Q: What does r2SCAN+rVV10 give for CSiTi2 [P6_3/mmc, no. 194]?
A: The Wulff shape elongation is 1.31, the equilibrium morphology flatness is 1, the Wulff area ratio A_{hkl}/A_total for the dominant form is 45 %, the mean specific surface energy of the Wulff polyhedron is 2.47 J/m^2, the ΔEf (5 nm particle) is -0.635 eV atom⁻¹ and the Wulff shape sphericity Ψ is 0.94.

Q: What does r2SCAN meta-GGA give for Li2NiSi [F-43m, no. 216]?
A: The calculated band gap is 0.0 eV.

Q: What does r2SCAN+rVV10, without spin-orbit coupling, at 300 K give for CN2Zn [I-42d, no. 122]?
A: The conduction-band density of states effective mass is 0.75 m_e and the DOS effective mass md* for holes is 8.32 m_e.

Task: estimate the r2SCAN meta-GGA result for AlMn3V2 [Cmmm, no. 65].
Answer: atomic volume 14 Å^3/atom